Calculated properties

* ordered Ti₀.₅Zr₀.₅O₂ [P4/nbm]: DFT (PBE) ρ_calc 5.220 g/cm³, mean NN distance 1.932 Å, a 5.129 Å, c-axis lattice parameter 4.912 Å, mean distance between the titanium site and the 4 closest atoms 1.876 Å; vs measured: Ti0.5Zr0.5O2 (orthorhombic, Pbcn): density 5.06 g/cm³
* GaAgCoSb [Pmn2₁]: DFT (PBE) ρ_calc 8.465 g/cm³, mean NN distance 2.533 Å, a 3.805 Å, unit-cell parameter b 7.101 Å, c-axis lattice parameter 5.202 Å, mean distance between the gallium site and the 6 closest atoms 2.571 Å
* Nb₄N [Pm3̄m]: DFT (PBEsol) ρ_calc 8.325 g/cm³, mean NN distance 2.303 Å, a 4.253 Å, average distance from the Nb site to the atoms in its nearest-neighbour shell 2.714 Å
* NbP [P6̄m2]: DFT (PBEsol) ρ_calc 6.601 g/cm³, mean NN distance 2.524 Å, a 3.292 Å, c-axis lattice parameter 3.320 Å, mean distance between the phosphorus site and the 6 closest atoms 2.524 Å; vs measured: NbP (tetragonal, I41md): density 6.5 g/cm³ (298 K)
* Cd4S3Se [P3m1]: DFT (PBE) ρ_calc 4.804 g/cm³, mean NN distance 2.582 Å, a 4.242 Å, c-axis lattice parameter 13.86 Å, mean distance between the cadmium site and the 4 closest atoms 2.599 Å
* NiAuB [Pmn2₁]: DFT (PBE) ρ_calc 12.02 g/cm³, mean NN distance 2.090 Å, a 3.319 Å, unit-cell parameter b 3.949 Å, c-axis lattice parameter 5.619 Å, mean distance between the gold site and the 3 closest atoms 2.271 Å
* wurtzite BiIn: DFT (PBE) ρ_calc 6.695 g/cm³, mean NN distance 2.962 Å, a 4.838 Å, c-axis lattice parameter 7.925 Å, mean distance between the bismuth site and the 4 closest atoms 2.966 Å
* In₂CH₂ [I4̄m2]: r2SCAN meta-GGA ρ_calc 4.404 g/cm³, mean NN distance 2.035 Å, a 4.095 Å, c-axis lattice parameter 10.96 Å, mean distance between the indium site and the 5 closest atoms 2.148 Å
* ordered Ga₀.₇₅Al₀.₂₅P [R3m]: DFT (PBEsol) ρ_calc 3.701 g/cm³, mean NN distance 2.356 Å, a 3.851 Å, c-axis lattice parameter 37.73 Å, mean distance between the phosphorus site and the 4 closest atoms 2.358 Å
* Al₃In₂Sc₃N₈ [C2/m], C2/m-ordered, unlike-pair fraction 67%: DFT (PBEsol) ρ_calc 5.465 g/cm³, mean NN distance 2.099 Å, a 9.807 Å, unit-cell parameter b 4.448 Å, c-axis lattice parameter 8.654 Å, β (conventional cell) 116.2 deg
* NbO₂ [R3m]: PBE+D3(BJ) ρ_calc 5.635 g/cm³, mean NN distance 2.075 Å, a 2.964 Å, c-axis lattice parameter 14.52 Å, mean distance between the oxygen site and the 3 closest atoms 2.075 Å; vs measured: NbO2 (tetragonal, I41/a): density 5.9 g/cm³ (theoretical density)
* AlMgTi₆C₂ [P4/mmm]: DFT (PBEsol) ρ_calc 4.129 g/cm³, mean NN distance 2.252 Å, a 4.177 Å, c-axis lattice parameter 8.354 Å, mean distance between the magnesium site and the 12 closest atoms 3.000 Å